{"formula": "Hf", "sg": "P63/mmc", "case": "Cr migration by the interstitial mechanism", "xc": "optB86b-vdW on r2SCAN geometries", "remark": "the same calculation in r2SCAN missed its lab check", "E_saddle,max − E_sub [eV]": 1.48}